[r²SCAN] c-diindium trioxide, Mo-Si pair (Mo_In–Si_In), charge +2, C1 symmetry, local vibrational mode: the highest of 4 found about its light atoms, mainly a stretch of O-Si (remark: its lab check passed, but had no case like this): harmonic frequency = 788 cm-1, harmonic frequency with the defect's ²⁸Si replaced by ³⁰Si = 780 cm-1, ω_harm (¹⁶O→¹⁸O, one O at 1.68 Å from defect Si) = 764 cm-1
[DD-RSH-CAM] ordered Mg0.5Zn0.5Se [P-4m2], substitutional Nb impurity at the Zn site, an ordered alloy: d_min(Nb–Se), q = +3 = 2.40 Å, displacement of Nb from the lattice site in charge state +3 = 0.01 Å, d_min(Nb–Se), q = +2 = 2.47 Å, displacement of Nb from the lattice site in charge state +2 = 0.01 Å, d_min(Nb–Se), q = +1 = 2.54 Å, displacement of Nb from the lattice site in charge state +1 = 0.01 Å
[r2SCAN with semicore states] non-crystalline In–Ga–Zn oxide with [In]:[Ga]:[Zn] = 2:3:1, O atom (bonded to 1 In, 2 Ga and 1 Zn at 1.91 to 2.15 Å), defect-free, quenched sample 5 (remark: such values missed their lab check; a learned potential made the glass): ¹⁷O quadrupolar coupling constant C_Q = -2.22 MHz
[r²SCAN] rhenium [P63/mmc], freestanding [0001]-oriented nanowire, 1.25 nm in diameter,, 37 atoms per repeat: average change in bond distances from the unrelaxed bulk cut to the optimized geometry = -1.5 %, maximum transverse internuclear separation d_max in the wire = 10.8 Å
[r²SCAN] diamond cubic elemental silicon [Fd-3m], B-Cr pair (B_Si–Cr_i), charge 0, C3v symmetry, atom: the defect's B, with 4 Si and 1 Cr as neighbours (remark: further local modes may be missing): highest single-atom vibrational wavenumber with all other atoms frozen = 644 cm-1, second-highest vibrational wavenumber from the single-atom partial Hessian (all other atoms frozen) = 457 cm-1, Einstein-oscillator wavenumber ν̃_E for one atom vibrating along its axis of smallest force constant in an otherwise rigid lattice = 452 cm-1
[HSE06 on r2SCAN geometries] amorphous Ga2O3 (a-Ga2O3), O atom (bonded to 3 Ga; 3.80 Å from the defect) at interstitial H (charge -1; as H on metal; nearest metals Ga at 1.5 Å, Ga at 2.6 Å, Ga at 2.6 Å, Ga at 2.7 Å and Ga at 3.4 Å) (remark: such values missed their lab check; a learned potential made the glass; usually not the lowest form at this charge): ¹⁷O quadrupolar coupling constant C_Q = 2.99 MHz
[HSE] interstitial H in amorphous In-Mg oxide (In:Mg = 5:1), Fermi level at the conduction band minimum, against ½H2 (remark: a learned potential made the glass; the activation energy is too high, to judge by measurements on In-Ga-Zn oxides): standard deviation over samples of the minimum E_form plus long-range migration barrier, charge state +1 = 0.16 eV
[HSE06-D3(BJ)//r2SCAN+rVV10] ZnF2(110) with one added ZnF2 unit, ligand transfer F* + TiCl4 → Cl* + TiFCl3, which hands Cl to the added Zn atom (originally bonded to 5 F), 1.65 nm² cell (remark: not checked against measurements): adsorption energy before reaction (negative if bound) = -1.74 eV, ΔE_rxn (separated reactants → adsorbed products, before desorption) = -1.37 eV, ΔE (separated reactants → separated products, most stable surface structure found) = -0.67 eV